When tetragonal LiErO2 is calculated with r²SCAN, the STH level depth is 1.55 eV and the energy gain upon hole self-trapping is 0.39 eV.
When BaB2O3(OH)2 (No. 13) is calculated with r²SCAN, the STH level depth is 2.06 eV and the energy gain upon hole self-trapping is 0.76 eV.
We ran r²SCAN on SrSbF5 (No. 57) and found that its STH level depth is 3.26 eV and its energy gain upon hole self-trapping is 1.43 eV.
When CaPbCl4 (No. 12) is calculated with r²SCAN+rVV10, the STH level depth is 1.48 eV and the energy gain upon hole self-trapping is 0.54 eV.
We ran r²SCAN+rVV10 on LiReO2F4 (P-421m) and found that its STH level depth is 3.03 eV, its energy gain upon hole self-trapping is 1.04 eV and its hole polaron migration barrier is 0.34 eV.
When SmTiO3Cl (No. 12) is calculated with r²SCAN, the STH level depth is 2.16 eV and the energy gain upon hole self-trapping is 0.83 eV.
When Tm(SeO3)Cl (No. 62) is calculated with r²SCAN, the STH level depth is 1.75 eV and the energy gain upon hole self-trapping is 0.67 eV.
We ran r²SCAN on K3NaMo2O8 (C2/c) and found that its STH level depth is 3.44 eV and its energy gain upon hole self-trapping is 1.02 eV.